Simulation summary

crystal  system  method  remark  result
gas-phase ligand exchange between AlCl₃ and BH₃ to form AlHCl₂ and BH₂Cl  -  PBE0-D3(BJ)//ωB97X-D3(BJ)  not checked against measurements  ΔH of reaction at 298 K 41.8 kJ mol⁻¹
gas-phase oxygen transfer RhCp + N2O → RhOCp + N2  -  PW6B95-D3(BJ)//ωB97X-D3(BJ)  the same calculation in ωB97M-V missed its lab check on transition metals' reaction enthalpies  ΔH of reaction at 298 K -242.0 kJ mol⁻¹
gas-phase reaction GaEt → GaH + C2H4  -  r2SCAN-D4//PBE0-D3(BJ)  not checked against measurements  enthalpy change of the reaction at 298 K 122.3 kJ mol⁻¹
the gas-phase reaction Al(tBu)3 + HF → Al(tBu)2F + isobutane  -  PBE0-D3(BJ)  -  enthalpy change of the reaction at 298 K -214.3 kJ mol⁻¹; ΔS(298 K, 1 bar) for the reaction 49 J/(mol K)
the gas-phase protolysis GeH4 + HI → GeH3I + H2  -  CCSD(T)//ωB97X-D3(BJ)  -  ΔH of reaction at 298 K -61.0 kJ mol⁻¹
gas-phase reaction Al(N(CH3)2)(C2H5)2 → AlH(C2H5)2 + CH3NCH2  -  r2SCAN+rVV10//PBE0-D3(BJ)  not checked against measurements  molar reaction enthalpy at 298 K 193.0 kJ mol⁻¹
the gas-phase reaction HfCpCl3 + SiH(NH2)3 → HfHCpCl2 + SiCl(NH2)3  second reactant: a molecular model of a hydride on nitride; surface modeled: silicon nitride  r2SCAN-D4//ωB97X-D3(BJ)  not checked against measurements  ΔH of reaction at 298 K 76.5 kJ mol⁻¹
gas-phase reaction Rh(EtCp)(cod) + H2 → RhH(cod) + EtCpH  cod: 1,5-cyclooctadiene  r2SCAN-D4//PBE0-D3(BJ)  not checked against measurements  enthalpy change of the reaction at 298 K 208.5 kJ mol⁻¹
gas-phase reaction Ta(iPr)Cl4 → TaHCl4 + propene  -  r2SCAN-D4//PBE0-D3(BJ)  not checked against measurements  enthalpy change of the reaction at 298 K 112.0 kJ mol⁻¹
abstraction RuF₅(g) + SiH₃(g) → RuF₄(g) + SiH₃F(g)  -  ωB97M-V//ωB97X-D3(BJ)  this method missed its lab check on transition metals' reaction enthalpies  ΔH of reaction at 298 K -395.0 kJ mol⁻¹; ΔG of reaction at 100 °C and 1 bar -396.3 kJ mol⁻¹; ΔG of reaction at 200 °C and 1 bar -396.3 kJ mol⁻¹; ΔG of reaction at 300 °C and 1 bar -396.0 kJ mol⁻¹; ΔG of reaction at 400 °C and 1 bar -395.7 kJ mol⁻¹
gas-phase reaction WO2F → WO2 + F  -  CCSD(T)//PBE0-D3(BJ)  -  molar reaction enthalpy at 298 K 583.0 kJ mol⁻¹
the gas-phase reaction Ni(acac)2 + H2 → NiH(acac) + Hacac  acac: acetylacetonato  CCSD(T)//PBE0-D3(BJ)  not checked against measurements; a ground state's spin is unsure; the program warned about an electronic state  enthalpy change of the reaction at 298 K 187.0 kJ mol⁻¹
formation of Mo(OH)Cl₄I from MoOCl₄ and HI via gas-phase addition  -  r2SCAN-D4//ωB97X-D3(BJ)  not checked against measurements  ΔH of reaction at 298 K 56.0 kJ mol⁻¹
the gas-phase ligand exchange TaF5 + BH3 → TaHF4 + BH2F  -  r2SCAN-D4//ωB97X-D3(BJ)  not checked against measurements  ΔH of reaction at 298 K 29.2 kJ mol⁻¹
gas-phase reaction Ti(NHMe)(OMe)3 → TiH(OMe)3 + HN=CH2  -  r2SCAN-D4//PBE0-D3(BJ)  not checked against measurements  enthalpy change of the reaction at 298 K 206.4 kJ mol⁻¹
formation of MoH(SiH₃O)Cl₃ from MoOCl₃ and SiH₄ via gas-phase addition  -  CCSD(T)//ωB97X-D3(BJ)  not checked against measurements  ΔH of reaction at 298 K -18.9 kJ mol⁻¹
gas-phase reaction TiBr4 + HF → TiFBr3 + HBr  -  ωB97M(2)//PBE0-D3(BJ)  not checked against measurements  enthalpy change of the reaction at 298 K -9.9 kJ mol⁻¹
gas-phase reaction cyclo[C(CH2CH3)(SiH3)CHCHCHCH] → EtCp + SiH3  -  ωB97M-V//PBE0-D3(BJ)  not checked against measurements  molar reaction enthalpy at 298 K 282.2 kJ mol⁻¹
abstraction NbCl₅(g) + SiCl₃(g) → NbCl₄(g) + SiCl₄(g)  -  ωB97M-V//ωB97X-D3(BJ)  this method missed its lab check on transition metals' reaction enthalpies  ΔH of reaction at 298 K -200.5 kJ mol⁻¹; ΔG of reaction at 100 °C and 1 bar -199.2 kJ mol⁻¹; ΔG of reaction at 200 °C and 1 bar -198.5 kJ mol⁻¹; ΔG of reaction at 300 °C and 1 bar -197.7 kJ mol⁻¹; ΔG of reaction at 400 °C and 1 bar -196.9 kJ mol⁻¹
the gas-phase reaction AlHBr2 → AlBr + HBr  -  CCSD(T)//PBE0-D3(BJ)  the same calculation in ωB97M-V missed its lab check  molar reaction enthalpy at 298 K 210.1 kJ mol⁻¹
gas-phase reaction Ir(thd)(CO)2 + H2 → IrH(CO)2 + Hthd  thd: 2,2,6,6-tetramethyl-3,5-heptanedionato  ωB97M-V//PBE0-D3(BJ)  not checked against measurements  enthalpy change of the reaction at 298 K 183.2 kJ mol⁻¹; ΔG (298 K, 1 bar) 155 kJ mol⁻¹; ΔG (500 K, 1 bar) 135 kJ mol⁻¹; ΔG (700 K, 1 bar) 116 kJ mol⁻¹
gas-phase reaction TaCl₅ + N₂H₄ → Ta(NH₂NH)Cl₄ + HCl  -  CCSD(T)//ωB97X-D3(BJ)  the same calculation in ωB97M-V missed its lab check on transition metals' reaction enthalpies  ΔH of reaction at 298 K -31.4 kJ mol⁻¹
the gas-phase reaction TaF5 + H2O → TaF4(OH) + HF  -  CCSD(T)//PBE0-D3(BJ)  not checked against measurements  enthalpy change of the reaction at 298 K 23.6 kJ mol⁻¹
gas-phase reaction AlH2I → AlHI + H  -  ωB97M(2)//PBE0-D3(BJ)  not checked against measurements  molar reaction enthalpy at 298 K 346.5 kJ mol⁻¹